First-principles data

Calculations on the band of the bend of NH bonded to two Si (mixed with the antisymmetric Si-N stretch of NH bonded to two Si; the lower in wavenumber of 2 such; one mode per cell) at the reacting site after the step Ru(chd)(CO)3 → Ru(chd)(CO)2* + CO (chd = 1,3-cyclohexadiene) on (0001) surface of β-Si3N4 bearing 6.0 NH2 and 6.0 NH per square nanometer (lateral cell size 1.5 nm²) with r2SCAN+rVV10 (remark: not checked against measurements; the product may have lower forms) yield an infrared intensity per cell for polarization perpendicular to the surface of 13 km/mol.
Calculations on the band of the bend of OH bonded to Si (mixed with the Si-O stretch of OH bonded to Si; 2 modes per cell) at the reacting site before the step O-SiMe3* + MgCp2 → O-Mg(C5H5)* + Si(C5H5)Me3 (earlier: SiMe3(NMe2) binds at O-H and loses NMe2 as HNMe2) on Q³ α-cristobalite SiO2(101) surface (4.9 SiOH nm⁻²) (lateral cell size 1.6 nm²) with r2SCAN+rVV10 (remark: not checked against measurements) yield an infrared intensity per cell for polarization perpendicular to the surface of 240 km/mol.
With PBEsol, we obtain for the band of the antisymmetric deformation of CH3 bonded to C (4 modes per cell) at the reacting site after the step Ru(dmbd)(CO)3 → Ru(dmbd)(CO)2* + CO* (dmbd = 2,3-dimethylbutadiene) on clean Mo(110) (lateral cell size 1.1 nm²) (remark: not checked against measurements; the product may have lower forms) an infrared intensity per cell for polarization perpendicular to the surface of 12 km/mol.
Calculations on the band of the bend of OH bonded to two Hf (the higher in wavenumber of 2 such; 2 modes per cell) at the reacting site before the step O-H* + MoF6 → O-MoF5* + HF on hydroxylated m-HfO2(-111) with 2.3 terminal and 2.3 bridging OH groups per nm² (lateral cell size 1.3 nm²) with rev-vdW-DF2 (remark: not checked against measurements; other bonds also changed, which the equation doesn't show) yield an infrared intensity per cell for polarization perpendicular to the surface of 1.4 km/mol.
With r2SCAN+rVV10, we obtain for the band of the Al-O stretch of OH bonded to two Al (one mode per cell) at the reacting site after the step O-H* + O-SiMe2(NMe2)* → (O)2SiMe2* + HNMe2 (earlier: SiMe2(NMe2)2 binds at O-H and loses NMe2 as HNMe2) on (0001)-oriented α-Al2O3 with a hydroxylated surface (15.3 bridging OH sites/nm²) (lateral cell size 1.4 nm²) (remark: not checked against measurements; the product may have lower forms; less sure, as it couples to atoms that were held) an infrared intensity per cell for polarization perpendicular to the surface of 19 km/mol.
Calculations on the band of the symmetric Si-O stretch of O bonded to C and Si (mixed with the skeletal bend at CH bonded to two C; the lower in wavenumber of 2 such; one mode per cell) at the reacting site after the step Si-H* + SiPh(OMe)3 → Si-SiPh(OMe)2* + MeOH on Si(100)-(2×1)-H phase with all dimers doubly occupied as H–Si–Si–H (lateral cell size 1.2 nm²) with rev-vdW-DF2 (remark: not checked against measurements; the product may have lower forms) yield an infrared intensity per cell for polarization perpendicular to the surface of 10 km/mol.
With PBEsol, we obtain for the band of the O-H stretch of hydrogen-bonded OH bonded to In and Zn (one mode per cell) at the reacting site before the step O-H* + O-SiH2(NHtBu)* → (O)2SiH2* + tBuNH2 (earlier: SiH2(NHtBu)2 binds at O-H and loses NHtBu as tBuNH2) on amorphous InGaZnO4 surface with 6.9 OH groups per nm² (lateral cell size 1.2 nm²) (remark: not checked against measurements; one small patch, and a learned potential made the glass; rough, from few k-points) an absolute IR intensity A per cell (E ∥ surface, both directions summed) of 730 km/mol.
With r2SCAN+rVV10, we obtain for the band of the Ge-H stretch of GeH bonded to two Ge (one mode per cell) at the reacting site after the step GeH3* → GeH* + H2(g) (at two bonded surface atoms (Ge-GeH3 and Ge-H)) on H-terminated Ge(110) (apart from the reaction site) (lateral cell size 1.4 nm²) (remark: not checked against measurements; the product may have lower forms) an infrared intensity per cell for polarization perpendicular to the surface of 6.5 km/mol.
Calculations on the band of the symmetric Ti-F stretch of F bonded to three Ti (the higher in wavenumber of 2 such; one mode per cell) on TiN(111), with a full layer of F in the places of the next N (0.9 nm² cell) with r2SCAN+rVV10 (remark: not checked against measurements; an idealized termination) yield an infrared intensity per cell for polarization perpendicular to the surface of 120 km/mol.
With PBEsol, we obtain for the band of the C-C stretch of CH bonded to two C and Pt (mixed with the bend of CH bonded to two C and Pt; C-C stretch of CH3 bonded to C; the 3rd highest in wavenumber of 3 such; one mode per cell) at the reacting site after the step Pt(MeCp)Me3 → Pt(MeCp)Me2* + Me* on Ru(0001), with a quarter layer of O in hcp hollows (2×2) (1.0 nm² cell) (remark: not checked against measurements; the product may have lower forms) an infrared intensity per cell for polarization perpendicular to the surface of 0.3 km/mol.
With PBEsol, we obtain for the band of the antisymmetric Hf-N stretch of N bonded to two C and Hf (mixed with the rock of CH3 bonded to N; symmetric N-C stretch of CH3 bonded to N; 2 modes per cell) at the reacting site after the step Si-H* + Hf(NMe2)4 → Si-Hf(NMe2)3* + HNMe2 on H-terminated 4H-SiC(0001) (one H per surface Si atom) (lateral cell size 1.0 nm²) (remark: not checked against measurements; the product may have lower forms; rough, from few k-points) an absolute IR intensity A per cell (E ∥ surface, both directions summed) of 86 km/mol.
With r2SCAN+rVV10, we obtain for the band of the rock of CH3 bonded to N (the 3rd highest in wavenumber of 3 such; 5 modes per cell) at the reacting site after the step Ti(NMe2)4 → Ti(NMe2)3* + NMe2* on clean Ir(111) (lateral cell size 1.0 nm²) (remark: not checked against measurements; the product may have lower forms) an infrared intensity per cell for polarization perpendicular to the surface of 1.2 km/mol.